{"formula": "Li on Ni's site in amorphous Ni50Zr50", "case": "mean over sites", "xc": "PBEsol on r²SCAN geometries", "remark": "the same calculation in r2SCAN missed its lab check; a learned potential made the glass; only 1 site gave a value; sites were chosen for an easy hop of the host's atom", "ΔEa vs Ni self-diffusion, vacancy hop (barrier difference − binding) [eV]": -0.31}
{"formula": "Ga at an Ni site in a-Ni55W45", "case": "mean across local environments, one per site", "xc": "PBEsol on r²SCAN geometries", "remark": "the same calculation in r2SCAN missed its lab check; a learned potential made the glass; some hops end in hardly any well; only 2 sites gave a value; sites were chosen for an easy hop of the host's atom", "ΔEa vs Ni self-diffusion, vacancy hop (barrier difference − binding) [eV]": -0.19}